r2SCAN+rVV10 run on thallium mercury tin telluride Tl2HgSnTe4 (No. 121) finished: lattice thermal conductivity along the a axis at 300 K from the Boltzmann transport equation with r2SCAN = 0.24 W/mK, component of the lattice thermal conductivity tensor along b at 300 K (DFT-r2SCAN, BTE) = 0.24 W/mK, lattice thermal conductivity along [001] at 300 K obtained by solving the BTE with r2SCAN force constants = 0.43 W/mK, thermal-conductivity-weighted median phonon mean free path at 300 K from r2SCAN BTE calculations = 9.3 nm, isotopically pure average lattice thermal conductivity at 300 K (r2SCAN, BTE) = 0.30 W/mK, four-phonon contribution to the total scattering rate of heat-carrying phonons at 300 K (BTE, r2SCAN) = 28.0 %
r2SCAN+rVV10 run on ordered CdTe0.25Se0.75 (No. 160) finished: lattice thermal conductivity along the a axis at 300 K from the Boltzmann transport equation with r2SCAN = 3.57 W/mK, component of the lattice thermal conductivity tensor along b at 300 K (DFT-r2SCAN, BTE) = 3.57 W/mK, lattice thermal conductivity along [001] at 300 K obtained by solving the BTE with r2SCAN force constants = 3.26 W/mK, thermal-conductivity-weighted median phonon mean free path at 300 K from r2SCAN BTE calculations = 78.6 nm, isotopically pure average lattice thermal conductivity at 300 K (r2SCAN, BTE) = 3.52 W/mK, four-phonon contribution to the total scattering rate of heat-carrying phonons at 300 K (BTE, r2SCAN) = 33.0 %